SrAg2F8 (I-4) by r²SCAN => average Ag Bader charge 1.53 e, average Sr Bader charge 1.77 e, average F Bader charge -0.61 e
Ti3SnH (Pm-3m) by r²SCAN => net magnetic moment μ 0.0 μ_B/atom